formula, space group, system, theory, remark, substitution energy E_sub [eV]
tetragonal SnAg2Mg, "P4/mmm, No. 123", "aluminum substituting for tin (Al_{Sn}), 1 in 8", r²SCAN, -, 0.0
trigonal Zn2HgS2Se, "P3m1, No. 156", "magnesium substituting for mercury (Mg_{Hg}), 1 in 4", r2SCAN+D3(BJ)-ATM, -, -3.0
TiNi2Al5, P2/m, "In substituting for Al (site 3 of 4), 1 in 20", GGA-PBEsol, -, 0.9
trigonal InPd3Ti2, "P-3m1, No. 164", "gold substituting for palladium (Au_{Pd}) (next to 1 In, 6 Pd and 7 Ti), 1 in 18", AM05, doubtful: it includes the strain energy of another functional's geometry, 0.3
HfNAt, -, "oxygen substituting for nitrogen (O_{N}) in a sheet, 1 in 8", HSE, doubtful: it includes the strain energy of another functional's geometry, -1.5
rhombohedral Ni2PdSi4, "R-3m, No. 166", "aluminum substituting for silicon (Al_{Si}) (9-fold site), 1 in 16", PET-MAD-S 1.6 (machine-learned potential), -, -0.5
orthorhombic Cu7Ag, "Cmmm, No. 65", "gold substituting for silver (Au_{Ag}), 1 in 4", BEEF-vdW, doubtful: it includes the strain energy of another functional's geometry, -0.4
trigonal HgCd2Mg3S6, "P3m1, No. 156", "gallium substituting for mercury (Ga_{Hg}), 1 in 4", GGA-PBEsol, -, -0.3